Computed values

We ran HSE06 on the Cu2YLa(110) surface (space group Fm-3m, cubic) (7.5 Å slab) and found that its calculated band gap is 0.00 eV.
When ordered GeTe0.5Se0.5 (space group P4/mmm, tetragonal) is calculated with SCAN, the calculated band gap is 0.00 eV.
We ran HSE06 on the TaTi2Zr3N6(010) surface (space group C2/m, monoclinic) (14.0 Å slab) and found that its calculated band gap is 0.00 eV.
When ErSF (space group P4/nmm, tetragonal) is calculated with HSE06 (remark: not the ground state), the calculated band gap is 0.00 eV.
When the (101) surface of La5Zn4Al (space group P4/mmm) (10.9 Å film) is calculated with HSE06, the calculated band gap is 0.00 eV.
We ran HSE06 on the BeSr3N2O(110) surface (space group P4/mmm, tetragonal) (10.6 Å slab) and found that its calculated band gap is 1.74 eV.
We ran HSE06 on ordered PbS0.2Se0.6Te0.2 (space group Cm, monoclinic) and found that its calculated band gap is 0.88 eV.
When the (110) surface of Sr2ZnPAs (space group Cmc21) (12.2 Å film) is calculated with HSE06, the calculated band gap is 1.25 eV.
When the (100) surface of SrAg2SbAs (space group P4/nmm) (9.2 Å film) is calculated with MS1, the calculated band gap is 0.00 eV.
When the CoLaSb2(101) surface (space group P4/nmm, tetragonal) (8.0 Å slab) is calculated with HSE06, the calculated band gap is 0.00 eV.
When Zn4PtHf5 (space group P4/mmm, tetragonal) is calculated with HSE06, the calculated band gap is 0.00 eV.
When the AgBSe2(110) surface (space group I-42d, tetragonal) (4.0 Å slab) is calculated with HSE06, the calculated band gap is 3.05 eV.
We ran HSE06 on YSn2 (space group Fddd) and found that its calculated band gap is 0.00 eV.
We ran WC on a thin film exposing the (100) face of AgLaAsF (with a thickness of about 8 Å, orientation given in the ordered crystal's own axes) and found that its calculated band gap is 0.00 eV.
We ran r²SCAN on a sheet of NbSiSe (space group P4/nmm) (2 layers) and found that its calculated band gap is 0.00 eV.
When the AgW6(001) surface (space group C2/m, monoclinic) (10.5 Å slab) is calculated with HSE06, the calculated band gap is 0.00 eV.